DFT results

rev-vdW-DF2 gives Mo-site Sb (Sb(Mo)) in 2H-MoSe2 (space group P63/mmc, No. 194) (site fraction 1/8) a total magnetic moment per cell of 0.996 Bohr magnetons and a highest spin magnetic moment among all atomic sites of 0.235 Bohr magnetons.

DFT (PBEsol) predicts that Co-site Fe (Fe(Co)) in half-Heusler ZrCoBi (dopant: Fe, 6.25%) (remark: doubtful) has a total magnetic moment per cell of 0.002 Bohr magnetons and a highest spin magnetic moment among all atomic sites of 0.000 Bohr magnetons.

rSCAN predicts that Cd substituting for Ga in In2GaSb3 (space group I-4m2) (1 in 5) (remark: doubtful) has a total magnetic moment per cell of 0.239 Bohr magnetons and a highest spin magnetic moment among all atomic sites of 0.014 Bohr magnetons.

DFT (PBEsol) gives Si-site Sb (Sb(Si)) (site 5 of 5) in ordered Ge0.5Si2.5N4 (space group Pm, No. 6) (dopant: Sb, 20%) (remark: doubtful: the moment doesn't fit the electron count, so bands are partly filled on this k-mesh) a total magnetic moment per cell of 0.723 Bohr magnetons and a highest spin magnetic moment among all atomic sites of 0.189 Bohr magnetons.

MS2 predicts that a neutral N interstitial in GaAl2N3 (space group P-3m1) (24-atom cell) has a total magnetic moment per cell of 1 Bohr magnetons and a highest spin magnetic moment among all atomic sites of 0.118 Bohr magnetons.

WC gives N-site C (C(N)) in AlN (space group Fm-3m, No. 225) (dopant: C, 6.25%) (remark: doubtful) a total magnetic moment per cell of 0.342 Bohr magnetons and a highest spin magnetic moment among all atomic sites of 0.110 Bohr magnetons.

DFT (PBE) predicts that In-site Pb (Pb(In)) (site 2 of 3) in In3Al2P4As (space group Cm, No. 8) (site fraction 1/9) (remark: doubtful) has a total magnetic moment per cell of 0.290 Bohr magnetons and a highest spin magnetic moment among all atomic sites of 0.032 Bohr magnetons.

PBE+U gives Pb-site Sb (Sb(Pb)) in tetragonal perovskite PbTiO3 (dopant: Sb, 12.5%) (remark: doubtful) a total magnetic moment per cell of 0.000 Bohr magnetons and a highest spin magnetic moment among all atomic sites of 0.000 Bohr magnetons.

mBJ gives a neutral As vacancy in In3P2As (space group P3m1) (24-atom cell) (remark: doubtful: the moment doesn't fit the electron count, so bands are partly filled on this k-mesh) a total magnetic moment per cell of 0.775 Bohr magnetons and a highest spin magnetic moment among all atomic sites of 0.099 Bohr magnetons.

PBEsol+D3 gives Pb substituting for Al (site 3 of 4) in kyanite (Al2SiO5) (space group P-1) (1 in 8) (remark: doubtful) a total magnetic moment per cell of 0.500 Bohr magnetons and a highest spin magnetic moment among all atomic sites of 0.144 Bohr magnetons.

DFT (PBE) predicts that a neutral N interstitial (N(i)) in In4AlGaN6 (space group Cm, No. 8) (supercell of 36 atoms) has a total magnetic moment per cell of 1.074 Bohr magnetons and a highest spin magnetic moment among all atomic sites of 0.247 Bohr magnetons.

r2SCAN+rVV10 predicts that a neutral Al vacancy (V(Al)) in ordered Sc0.5Al0.5N (space group Pna21, No. 33) (supercell of 32 atoms) has a total magnetic moment per cell of 3 Bohr magnetons and a highest spin magnetic moment among all atomic sites of 0.511 Bohr magnetons.

mBJ gives Se-site As (As(Se)) in Y2CdSe4 (space group I41/amd, No. 141) (site fraction 1/16) a total magnetic moment per cell of 1 Bohr magnetons and a highest spin magnetic moment among all atomic sites of 0.366 Bohr magnetons.

PBE+D3 gives a neutral Al antisite on the Sb site (Al(Sb)) in AlSb (space group P3m1, No. 156) (+1% biaxial strain in the (0001) plane, 36-atom supercell) (remark: doubtful) a total magnetic moment per cell of 0.000 Bohr magnetons.

r2SCAN meta-GGA gives O-site N (N(O)) (site 1 of 4) in LuYTa2O8 (space group C2, No. 5) (dopant: N, 12.5%) a total magnetic moment per cell of 1 Bohr magnetons and a highest spin magnetic moment among all atomic sites of 0.594 Bohr magnetons.

DFT-LDA predicts that Li-site Pb (Pb(Li)) in RbLiO (space group P63/mmc, No. 194) (site fraction 1/8) (remark: doubtful: the moment doesn't fit the electron count, so bands are partly filled on this k-mesh) has a total magnetic moment per cell of 0.875 Bohr magnetons and a highest spin magnetic moment among all atomic sites of 0.205 Bohr magnetons.